{"compound": "(001) Ta₆Ga₂Ge₉As surface", "space_group": "C2, #5", "method": "RPBE", "Ead of H using RPBE [eV]": -0.12, "difference in energy of adsorption (H minus N) at the GGA-RPBE level [eV]": 0.49}
{"compound": "(101) MoPt₂ surface", "space_group": "Immm, #71", "method": "RPBE", "Ead of H using RPBE [eV]": -0.36, "OH adsorption energy using the revised PBE functional of Hammer, Hansen and Nørskov [eV]": -0.35, "E_ads(H) − E_ads(OH) (RPBE) [eV]": -0.01}
{"compound": "(101̄2) ScCuSn surface", "space_group": "P6₃mc, #186", "method": "RPBE", "Ead of H using RPBE [eV]": -0.65}
{"compound": "(0001) Li₂CaRh₂Ga₂ surface", "space_group": "R3̄m, #166", "system": "slab: large", "method": "RPBE", "remark": "relaxed again to a volume 8% larger than its try's", "Ead of H using RPBE [eV]": -0.15, "CH₃ adsorption energy using the revised PBE functional of Hammer, Hansen and Nørskov [eV]": 1.20, "E_ads(H) − E_ads(CH₃) (RPBE) [eV]": -1.34}
{"compound": "(001) ZrGeTe surface", "space_group": "P4/nmm, #129", "system": "slab: large", "method": "RPBE", "Ead of H using RPBE [eV]": 0.73, "OH adsorption energy using the revised PBE functional of Hammer, Hansen and Nørskov [eV]": 0.87, "E_ads(H) − E_ads(OH) (RPBE) [eV]": -0.15}
{"compound": "(011) MnP-type ruthenium monophosphide surface", "method": "RPBE", "Ead of H using RPBE [eV]": -0.15}
{"compound": "(100) NaCl-type ruthenium monohydride surface", "method": "RPBE", "Ead of H using RPBE [eV]": -0.17}
{"compound": "1T-TiSeS", "space_group": "P3m1", "system": "(0001) surface", "method": "RPBE", "Ead of H using RPBE [eV]": 0.54}
{"compound": "(211) dinickel boride surface", "space_group": "I4/mcm, #140", "system": "slab: large", "method": "RPBE", "Ead of H using RPBE [eV]": -0.43}
{"compound": "(112̄0) Sc₂VTe₃ surface", "space_group": "P6₃/mcm, #193", "system": "slab: large", "method": "RPBE", "Ead of H using RPBE [eV]": -0.74}
{"compound": "(001) MgMnAuTe₆ surface", "space_group": "Pca2₁, #29", "system": "slab: large", "method": "RPBE", "Ead of H using RPBE [eV]": 0.64, "CO adsorption energy using the revised PBE functional of Hammer, Hansen and Nørskov [eV]": -0.39, "E_ads(H) − E_ads(CO) (RPBE) [eV]": 1.03}
{"compound": "(112) Ni₂Cu₄Sn₅ surface", "space_group": "C2/c, #15", "system": "slab: large", "method": "RPBE", "Ead of H using RPBE [eV]": -0.25, "Ead of S using RPBE [eV]": -1.04, "difference in energy of adsorption (H minus S) at the GGA-RPBE level [eV]": 0.79}
{"compound": "Ti2Co2SnTe", "space_group": "P-4m2", "system": "(112) surface", "method": "RPBE", "Ead of H using RPBE [eV]": -0.82}
{"compound": "(101̄1) NiAs-type cobalt monoantimonide surface", "method": "RPBE", "Ead of H using RPBE [eV]": 0.06, "Ead of S using RPBE [eV]": -0.26, "difference in energy of adsorption (H minus S) at the GGA-RPBE level [eV]": 0.31}
{"compound": "Ga9Ge2BiAs6", "space_group": "Imm2", "system": "(010) surface", "method": "RPBE", "Ead of H using RPBE [eV]": -0.18, "OH adsorption energy using the revised PBE functional of Hammer, Hansen and Nørskov [eV]": 0.03, "E_ads(H) − E_ads(OH) (RPBE) [eV]": -0.21}
{"compound": "(110) MgNi₂Sn surface", "space_group": "Fm3̄m, #225", "method": "RPBE", "Ead of H using RPBE [eV]": -0.45}
{"compound": "Ag(S₈)₂(AsF₆)", "space_group": "C2/c, #15", "system": "(100) surface plane", "method": "RPBE", "Ead of H using RPBE [eV]": 0.44}
{"compound": "(010) Sr₅NiPd₂Zn₂ surface", "space_group": "Cmcm, #63", "method": "RPBE", "Ead of H using RPBE [eV]": -0.35}
{"compound": "(010) Cu₂NiIn surface", "space_group": "Pmmn, #59", "system": "slab: large", "method": "RPBE", "Ead of H using RPBE [eV]": -0.33, "Ead of S using RPBE [eV]": -1.23, "difference in energy of adsorption (H minus S) at the GGA-RPBE level [eV]": 0.90}
{"compound": "(201̄) MgHfZr₄N₆ surface", "space_group": "C2/m, #12", "system": "slab: large", "method": "RPBE", "Ead of H using RPBE [eV]": -0.20, "OH adsorption energy using the revised PBE functional of Hammer, Hansen and Nørskov [eV]": -1.51, "E_ads(H) − E_ads(OH) (RPBE) [eV]": 1.31}
{"compound": "(101̄1) Co₂Sn₃Te₃ surface", "space_group": "R3̄, #148", "method": "RPBE", "Ead of H using RPBE [eV]": -0.05}
{"compound": "Co3NiGe4", "space_group": "Pm", "system": "(011) surface", "method": "RPBE", "Ead of H using RPBE [eV]": -0.34, "Ead of S using RPBE [eV]": -1.03, "difference in energy of adsorption (H minus S) at the GGA-RPBE level [eV]": 0.69}
{"compound": "(101̄7) Rh₂ZnTe surface", "space_group": "R3̄m, #166", "method": "RPBE", "Ead of H using RPBE [eV]": -0.40, "OOH adsorption energy using the revised PBE functional of Hammer, Hansen and Nørskov [eV]": 3.61, "E_ads(H) − E_ads(OOH) (RPBE) [eV]": -4.01}
{"compound": "(111) MgTiPt₆ surface", "space_group": "Fm3̄m, #225", "system": "slab: large", "method": "RPBE", "Ead of H using RPBE [eV]": -0.56, "OH adsorption energy using the revised PBE functional of Hammer, Hansen and Nørskov [eV]": -0.65, "E_ads(H) − E_ads(OH) (RPBE) [eV]": 0.08}